Computed values

When a Si vacancy defect adjacent to O incorporated on the C sublattice in 4H-silicon carbide (hk configuration, C(h) and Si(k) sites, total magnetic moment 1 μ_B for q = +1 and 2 μ_B for q = 0) is calculated with DD-r2SCAN (remark: may be a broken-symmetry spin state; such barriers missed their lab check, and real ones can be far lower), the height of the crossing point above the initial-state minimum in the configuration coordinate diagram, hole capture at q = 0 is 0.76 eV and the Marcus barrier for hole capture in charge state 0 is 0.81 eV.
When Pd incorporated on the Hf sublattice in m-hafnium oxide (total magnetic moment 0 μB for q = -2 and 1 μB for q = -3) is calculated with DD-r2SCAN (remark: such barriers missed their lab check, and real ones can be far lower), the height of the crossing point above the initial-state minimum in the configuration coordinate diagram, electron capture at q = -2 is 0.05 eV and the activation barrier for capture of an electron at charge -2, Marcus model is 0.04 eV.
We ran HSE on O incorporated on the N sublattice in β-silicon nitride (on N bonded to 3 Si at 1.73 Å on average, magnetization 1 μB per cell at charge 0 and 0 μB per cell at charge -1) (remark: one charge is never the lowest (negative U); such barriers missed their lab check, and real ones can be far lower) and found that its height of the crossing point above the initial-state minimum in the configuration coordinate diagram, electron capture at q = 0 is 0.12 eV, its activation barrier for capture of an electron at charge 0, Marcus model is 0.11 eV, its height of the crossing point above the initial-state minimum in the configuration coordinate diagram, hole capture at q = -1 is 1.68 eV and its Marcus barrier for hole capture in charge state -1 is 1.20 eV.
We ran HISS on Re at a substitutional site in diamond cubic silicon (total magnetic moment 1 μB for q = 0 and 0 μB for q = -1) (remark: such barriers missed their lab check, and real ones can be far lower) and found that its height of the crossing point above the initial-state minimum in the configuration coordinate diagram, electron capture at q = 0 is 1.45 eV, its activation barrier for capture of an electron at charge 0, Marcus model is 1.46 eV and its Marcus barrier for hole capture in charge state -1 is 1.98 eV.